PET-OMAD-S (machine-learned potential) predicts that K2SrCdSb2 (space group P-4m2) has an incompressibility of 20 GPa.
SevenNet-0 (machine-learned potential) predicts that TiNbO4 (space group C2/m) has an incompressibility of 140 GPa.
PET-MAD-S 1.6 (machine-learned potential) gives RaAgSF (space group P4/nmm) an incompressibility of 50 GPa.
MACE-MPA-0 (machine-learned potential) predicts that AgMnS2 (space group P6_3/mmc) has an incompressibility of 42 GPa.
SevenNet-0 (machine-learned potential) predicts that Sr2Bi2O7 (space group C2/m) has an incompressibility of 55 GPa.
r2SCAN gives V5Si3 (space group I4/mcm) an incompressibility of 208 GPa.
MACE-MPA-0 (machine-learned potential) gives VRuNiPt (space group Pmmm) an incompressibility of 246 GPa.
r2SCAN predicts that BaMgAg2Au3 (space group C2) has an incompressibility of 74 GPa.